First-principles data

| Formula | Symmetry | System | Theory | Remark | Result |
|---|---|---|---|---|---|
| ZrO2:Al,H (P21/c monoclinic) with 6.25% cation-site Al and 3.12% anion-site H | - | stress-free, Zr30Al2O62H2 SQS supercell, one configuration | r2SCAN+rVV10 | - | monoclinic angle 99.6 °; cell volume divided by the number of cation sites 34.71 Å^3 |
| boundary diffusion of O in hcp Ru along the (11-23)[1-100] symmetric tilt boundary | - | - | DFT (r2SCAN) | this method missed its lab check | activation energy for diffusion along [1-100] (including any defect formation energy) 0.68 eV; activation energy for diffusion along [11-2-2] (including any defect formation energy) 0.93 eV; minimum activation energy over directions, referenced to bulk diffusion -0.45 eV; activation energy of the triple product sδD_gb minus that of bulk diffusion (easiest direction) -2.17 eV |
| wurtzite AlN | P63mc | Ga on Al's site next to O on N's site, charge 0, spin 1/2, about Cs symmetry, nucleus: Ga with 3 N at 1.96 to 1.97 Å, part of the defect and with the most spin | PBEsol on HSE06 geometries | this charge is never the stable one | ⁶⁹Ga quadrupolar coupling constant C_Q 21.9 MHz; spin density integrated over the atom's Voronoi cell 0.340 electrons |
| a-Ga2O3 | - | Ga atom (bonded to 4 O; 2.38 Å from the defect) at an O vacancy with one H 2.4 Å away (charge -1; as H on metal; the missing O was bonded to 4 Ga; the metals nearest to the vacant site are Ga at 1.2 Å, Ga at 1.5 Å, Ga at 3.2 Å, Ga at 3.4 Å and Ga at 3.4 Å) | DFT (r2SCAN) | such values missed their lab check; a learned potential made the glass; metals trap two of the electrons | ⁷¹Ga NMR quadrupolar coupling parameter C_Q 18.5 MHz; electric-field-gradient (EFG) asymmetry η 0.89 |
| Ga-Zn-O in the amorphous phase (Ga:Zn at. ratio 2:1) | - | Ga atom (neighbours O at 1.83, 1.83 and 1.94 Å; H at 1.60 Å; nearest metal Zn at 2.80 Å; 1.6 Å from the defect) at an O vacancy holding one H (charge +1; as H on metal; the missing O was bonded to 2 Ga and 2 Zn; nearest metals Ga at 2.2 Å, Zn at 2.4 Å, Ga at 2.4 Å, Zn at 2.6 Å and Ga at 3.5 Å) | DFT (r2SCAN) | not checked against measurements; a learned potential made the glass; without the cell's charged background, about 0.2 eV higher per unit of positive charge; with the core hole its sign may differ | initial-state Ga 1s core-level shift (CLS) from the mean Ga binding energy in the defect-free film 0.18 eV; change in the atom's initial-state Ga 1s binding energy on introducing the defect 0.07 eV |
| c-Si | - | (F_i–Te_Si) defect complex, charge state 0, total spin 1/2, approximate point group C3v | DD-PBE0 on HSE06 geometries | the cell is far too small for this state; sensitive to the k-mesh | total net spin on fluorine atoms 0.00 electrons; total net spin on silicon atoms 0.96 electrons; total net spin on tellurium atoms 0.03 electrons |
| F-43m AlP containing 7.6×10²⁰ cm⁻³ of Be_Al defects (3.12% of Al sites) | - | periodic dopants in charge state q = 0, undoped lattice parameters from r2SCAN, w/o SOC | LAK on r2SCAN geometries | not checked against measurements | VBM position above E_F in the charged, jellium-compensated undoped cell with the same hole count 0.128 eV |
| zincblende GaP | - | (V_Ga–S_P) defect complex, charge -1, spin 1/2, about Cs symmetry, nucleus: P with 3 Ga at 2.33 to 2.37 Å, with the most spin, mean of 2 alike | r2SCAN on HSE06 geometries | the isotropic part lacks core polarization | ³¹P Fermi contact hyperfine constant 485 MHz; axial hyperfine parameter b of phosphorus-31 (with A∥ = a + 2b) 105 MHz |